Calculated properties

Crystal  Space group  Theory  Magnetization M [Bohr magnetons per atom]
Ni2Al  Pnma  r2SCAN  0.00
U<sub>2</sub>Os<sub>4</sub>Ir<sub>2</sub>B  I4/mmm  r2SCAN  0.12
P<sub>2</sub>NHBr<sub>6</sub>  P1  r²SCAN+D3  0.00
CaMg<sub>4</sub>CdN<sub>4</sub>  P-3m1  r²SCAN+rVV10  0.00
K<sub>2</sub>Hg<sub>3</sub>Te<sub>4</sub>  Ibam  r²SCAN+rVV10  0.00
C14 CeOs<sub>2</sub>  P6<sub>3</sub>/mmc  PBE  0.00
Na2PdTe  Cmcm  r2SCAN  0.00
YNi<sub>3</sub>As<sub>2</sub>  C2/m  r2SCAN  0.00